First-principles data

1. clean (101̄0)-oriented GaN surface, C atom (bonded to 3 H and Al; one of 2 alike) of intact adsorbed AlMe2(OiPr), θ = 1.01 nm⁻²: r2SCAN ΔSCF on r2SCAN+rVV10 geometries (remark: its lab check passed, but had no case like this; at best metastable, as a reacted form is lower) C 1s binding energy (referenced to the vacuum level of the adsorbate-free surface, calibrated to one measured line) 287.77 eV
2. hydroxylated α-cristobalite SiO₂(101) (single silanols, 4.9 OH/nm²), band of the Hf-O stretch of OH bonded to Hf (the highest in wavenumber of 3 such; one mode per cell) at the reacting site after the step O-Hf(C5H5)(OH)2* + H2O → O-Hf(OH)3* + CpH (earlier: HfCp(NMe2)3 binds at O-H and loses NMe2 as HNMe2, then H2O replaces the grafted group's NMe2 with OH, releasing HNMe2 (twice)), 1.6 nm² surface cell: r2SCAN+rVV10 (remark: the product may have lower forms; less sure, as it couples to atoms that were held) participation of the named motion in the band 79 %
3. bare monoclinic HfO2(-111), reaction MoCl5 → MoCl4* + Cl* (dissociative adsorption), 1.31 nm² cell: rev-vdW-DF2//r2SCAN+rVV10 (remark: r2SCAN+rVV10 missed its lab check on barriers; the product has a lower form) activation energy for the back reaction 0.46 eV
4. α-Al₂O₃(0001), hydroxylated, 15.3 bridging OH groups/nm², reaction O-H* + (O)2AlEt* → (O)3Al* + C2H6 (later ligand exchange; following O-H* + AlEt3 → O-AlEt2* + C2H6 and then O-H* + O-AlEt2* → (O)2AlEt* + C2H6; the grafted Al is bonded to two O and one OH of the surface), 1.37 nm² supercell: transition-state theory on ωB97M-V//r2SCAN+rVV10 (remark: r2SCAN+rVV10 missed its lab check on barriers) log10 of k in 1/s for the activated step at a temperature of 100 °C -2.2, log10 of k in 1/s for the activated step at a temperature of 200 °C 1.0, log10 of k in 1/s for the activated step at a temperature of 300 °C 3.0, log10 of k in 1/s for the activated step at a temperature of 400 °C 4.5